First-principles data

| Compound | Space group | System | Functional | Remark | Highest-frequency Γ mode without LO–TO splitting [cm^-1] |
|---|---|---|---|---|---|
| WNi7 | P-6m2 | - | MACE-MPA-0 (machine-learned potential) | without LO-TO splitting | 258 |
| C15 ScNi<sub>2</sub> | - | - | optPBE-vdW | without LO-TO splitting | 320 |
| Ag<sub>3</sub>AlB<sub>8</sub> | P6/mmm, no. 191 | - | DFT (PBEsol) | without LO-TO splitting | 813 |
| TaCo<sub>2</sub>Al<sub>5</sub> | I4/mmm, no. 139 | - | EAM (force field) | doubtful: it relaxed to a cell whose proportions differ from the given one's by over 8%; without LO-TO splitting | 303 |
| Ni<sub>5</sub>Al<sub>6</sub> | Immm, no. 71 | - | PET-OMat-S (machine-learned potential) | without LO-TO splitting | 370 |
| HgB4O7 | Cmcm | - | DFT (r2SCAN) | without LO-TO splitting | 1199 |
| Nb<sub>3</sub>Ru<sub>4</sub>Ti | I4/mmm, no. 139 | - | PET-OMat-S (machine-learned potential) | without LO-TO splitting | 268 |
| MnIr2Ga4 | R-3m | - | DFT (r2SCAN) | without LO-TO splitting | 247 |
| TiP<sub>2</sub>O<sub>6</sub>F<sub>2</sub> | P-3m1, no. 164 | - | SevenNet-0+D3(BJ) (machine-learned potential) | without LO-TO splitting | 1098 |
| AlPSiS | P3m1, no. 156 | - | DFT-LDA | without LO-TO splitting | 537 |
| Y4Zn2Al | R-3m | - | MACE-MPA-0 (machine-learned potential) | without LO-TO splitting | 215 |
| Sc2GeO5 | C2/c | +2% uniaxial strain along [010], other dimensions held | DFT (r2SCAN) | without LO-TO splitting | 825 |
| BaSr<sub>4</sub>Mg | Amm2, no. 38 | - | PET-OMat-S (machine-learned potential) | without LO-TO splitting | 104 |
| V<sub>2</sub>Al<sub>5</sub>Fe | Cmmm, no. 65 | - | MACE-MPA-0 (machine-learned potential) | without LO-TO splitting | 330 |
| Al<sub>2</sub>PAs | Pmn2<sub>1</sub>, no. 31 | - | MACE-MPA-0 (machine-learned potential) | without LO-TO splitting | 413 |
| Al<sub>3</sub>BNP<sub>3</sub> | Cm, no. 8 | - | PET-MAD-S 1.6 (machine-learned potential) | without LO-TO splitting | 682 |
| C15H10O2 | P-1 | at 2 GPa | rVV10 | doubtful: the cell isn't fully relaxed; without LO-TO splitting | 3166 |
| C<sub>12</sub>H<sub>14</sub>MnN<sub>4</sub>O<sub>14</sub> | P-1, no. 2 | at 1.5 GPa | r2SCAN+rVV10 | without LO-TO splitting | 3676 |
| CSe<sub>2</sub> | Pnma, no. 62 | - | DFT-LDA | without LO-TO splitting | 1312 |
| C<sub>4</sub>H<sub>12</sub>Br<sub>4</sub>FeP | F-43m, no. 216 | +2% biaxial strain in the (001) plane, other dimensions held | SevenNet-l3i5+D3(BJ) (machine-learned potential) | without LO-TO splitting | 3045 |
| MgIn<sub>2</sub> | I4/mmm, no. 139 | +4.5% uniaxial strain along [110] | DFT (PBEsol) | without LO-TO splitting | 183 |
| Zr<sub>5</sub>NbC<sub>2</sub>As<sub>2</sub> | Amm2, no. 38 | - | PET-OMat-S (machine-learned potential) | without LO-TO splitting | 595 |
| Sc3GeN | Pm-3m | - | hybrid DFT (HSE06) | without LO-TO splitting | 549 |
| Mo<sub>2</sub>SSe<sub>3</sub> | P3m1, no. 156 | +1.5% biaxial strain in the (0001) plane | rev-vdW-DF2 | without LO-TO splitting | 417 |
| Zr5Ni4Al | P4/m | - | MACE-MPA-0 (machine-learned potential) | without LO-TO splitting | 221 |
| Na<sub>2</sub>Hg<sub>2</sub>AsP | P-4m2, no. 115 | - | PET-OMAD-S (machine-learned potential) | without LO-TO splitting | 243 |
| Zr<sub>4</sub>NbN<sub>4</sub> | I4/m, no. 87 | - | PET-OMAD-S (machine-learned potential) | without LO-TO splitting | 563 |
| AuAl<sub>8</sub> | I4/mmm, no. 139 | - | MACE-MPA-0 (machine-learned potential) | without LO-TO splitting | 271 |
| RbMgLiTe<sub>2</sub> | I-4m2, no. 119 | - | AM05 | without LO-TO splitting | 313 |
| TaCo<sub>2</sub>Cu | Fm-3m, no. 225 | - | MACE-MPA-0 (machine-learned potential) | without LO-TO splitting | 212 |
| Sc<sub>2</sub>STe<sub>2</sub> | Cm, no. 8 | - | MACE-MPA-0+D3(BJ) (machine-learned potential) | without LO-TO splitting | 308 |
| Ti2SiCrC4 | P3m1 | - | DFT (PBEsol) | without LO-TO splitting | 747 |